Computed values

formula; space group; theory; elastic constant C33 [GPa]; elastic constant C44 [GPa]; highest zone-centre vibration of the computed cell [cm⁻¹]; largest spin moment on one atom [μB]; Poisson's ratio (Hill average); longitudinal speed of sound in a polycrystal [km/s]
Zr₂VW; R3̄m; GGA-PBEsol; 199.6; 39.58; 205.7; 1.922; 0.373; 4.533